Calculated properties

monoclinic ZrO2 (P21/c, no. 14), Nb-F pair (Nb_Zr–F_i), charge +1, spin 1/2, about C1 symmetry, nucleus: Zr with 7 O at 2.05 to 2.28 Å, 4.27 Å from the atom with the most spin by hybrid DFT (HSE06) (remark: a lower, rearranged state exists; the isotropic part is numerically unsure by about 3 MHz; the isotropic part lacks core polarization) -> ⁹¹Zr isotropic hyperfine coupling constant -8.62 MHz
HfZrO4 (Pc, no. 7), Al-La pair (Al_Hf–La_Hf), polar orthorhombic phase, Hf and Zr in alternate (001) planes, charge -1, spin 1/2, about C1 symmetry, nucleus: Zr with 7 O at 2.02 to 2.28 Å, 2.28 Å from the atom with the most spin by r²SCAN on HSE06 geometries (remark: this charge is never the stable one; the isotropic part is numerically unsure by about 3 MHz; the isotropic part lacks core polarization; in a test radical the isotropic part was over 25% off the all-electron value) -> ⁹¹Zr isotropic hyperfine coupling constant 5.60 MHz